DFT results

Formula & Symmetry & Theory & Minimum aluminum–silicon bond distance d_min [Å] & Minimum scandium–silicon bond distance d_min [Å] \\
\hline
Sc2AlSi & Amm2, no. 38 & r²SCAN & 2.49 & 2.84 \\